Calculated properties

r²SCAN run on half-Heusler TiCoAs, pressure: 12 GPa finished: length of lattice vector a = 5.459 Å, ρ_calc = 7.420 g/cc, avg. NN distance rNN = 2.364 Å, shortest bond length from Co to its first coordination sphere = 2.364 Å, maximum first-shell Co–neighbour separation r_max = 2.364 Å, volume strain εV = -5.750 %
GGA-PBEsol run on ScGaAlN3 (Imm2) finished: maximum first-shell N–neighbour separation r_max = 2.188 Å
HSE06 run on Ga5N3P2 (R3m) finished: E_form = -0.26 eV per atom
HSE06 run on CrAgSe4 (chromium silver selenide) (P2/m) finished: net magnetic moment μ = 0.00 μ_B/atom
OFR2 run on Mo2TaW2N5 (molybdenum tantalum tungsten nitride) (P3m1) finished: E_form = -0.60 eV per atom
r²SCAN run on In2SbP (P-4m2) finished: ρ_calc = 5.252 g/cc, avg. NN distance rNN = 2.656 Å, average distance d_avg from P to the 4 nearest atoms = 2.612 Å, average distance d_avg from Sb to the 4 nearest atoms = 2.789 Å
HSE06 run on Cd4Se2STe (Pm) finished: atomic volume = 29.6 Å3/atom
GGA-PBEsol run on MgCd3STe3 (P3m1) finished: bulk modulus K = 42 GPa
GGA-PBEsol run on intermetallic Pt5Ag (Cmmm), with the lattice vectors of Pt5Cu (remark: without LO-TO splitting) finished: maximum zone-center phonon frequency (no LO-TO splitting) = 227 1/cm
PET-OMat-S (machine-learned potential) run on Y3SeP2 (Immm) finished: E_form = -1.78 eV per atom
HSE06 run on Pt2Au (Immm) finished: density of states within about 0.2 eV of the Fermi energy = 0.938 states/eV per atom, mean magnitude of the group velocity on the Fermi surface = 4.586 10⁵ m/s
HSE06 run on intermetallic ScAg2Al3 (P6/mmm) finished: density of states within about 0.2 eV of the Fermi energy = 0.250 states/eV per atom
HSE06 run on Cs2AuF (Cmcm) finished: E_form = -1.43 eV per atom
MACE-MPA-0 (machine-learned potential) run on Sr2MgAlIn2 (Cm) finished: polycrystalline transverse sound velocity = 2.148 km/s, elastic Debye temperature θD = 230.8 K
HSE06 run on intermetallic TiVGaAl (Pmmm) finished: calculated band gap = 0.00 eV
GGA-PBEsol run on intermetallic NiCuIn4 (P4/mmm), pressure: 6 GPa finished: atomic volume = 18.5 Å3/atom
r²SCAN+rVV10 run on VGe2I6 (C2/m) finished: mean distance d_avg of the 6 nearest atoms from the Ge site = 2.988 Å
LAK run on Ga3AlP4 (gallium aluminum phosphide) (P-4m2), -1.5% isotropic strain within the (001) plane finished: E(ε) − E(0) = 4.451 meV per atom, average of the two in-plane principal stresses (tension taken as positive) = -2.344 GPa
GGA-PBEsol run on K2Tl3InI6 (C2) (remark: doubtful) finished: effective mass of electrons = 0.48 mₑ
PET-OMat-S (machine-learned potential) run on MgCoNi2C (magnesium cobalt nickel carbide) (P4/mmm) finished: bulk modulus K = 182 GPa
GGA-PBEsol run on CaNbNO2 (I4cm) finished: elastic constant C33 = 233.2 GPa, elastic constant C44 = 20.54 GPa, largest normal-mode wavenumber at the simulation cell's Brillouin-zone center = 912.8 1/cm, ν (Hill average) = 0.343
r²SCAN run on MgTi3C (magnesium titanium carbide) (Pm-3m) finished: atomic volume = 15.3 Å3/atom
GGA-PBEsol run on BaCaBiPO6 (R3) finished: lowest optical-branch frequency at the BZ center (negative for an imaginary mode) = 122.6 1/cm, mean electronic dielectric constant ε∞ = 5.241, isotropically averaged refractive index n(λ → ∞) = 2.289, birefringence (ne − no) = -0.100
GGA-PBEsol run on La3Ga2 (I4/mmm) finished: atomic volume = 26.8 Å3/atom
GGA-PBEsol run on intermetallic TaRhIr2 (P4/mmm) finished: bulk modulus K = 338 GPa
TM run on Y2ScInN4 (yttrium scandium indium nitride) (Cmmm), -1.2% isotropic strain within the (001) plane finished: calculated direct gap Eg,dir = 0.862 eV
r²SCAN+rVV10+SOC run on PbZn3Te4 (lead zinc telluride) (P-43m) (remark: doubtful: the gap is so narrow that the bands may be crossed or inverted) finished: calculated band gap = 0.06 eV
HSE06 run on MgLiCuSnSe4 (I-4) finished: effective mass of electrons = 0.19 mₑ
M06-SX run on CaLaSe2 (calcium lanthanum selenide) (P4/mmm) finished: calculated band gap = 0.00 eV
HSE06 run on Cu2HgSnTe3Se (Cm) finished: effective mass of electrons = 0.05 mₑ
r²SCAN run on gamma-Ge3N4 (Fd-3m), +2% axial strain along [001] at fixed cross-section finished: lowest optical-branch frequency at the BZ center (negative for an imaginary mode) = 146.8 1/cm
MACE-MPA-0 (machine-learned potential) run on Hf4CO (P2/m) finished: atomic volume = 15.8 Å3/atom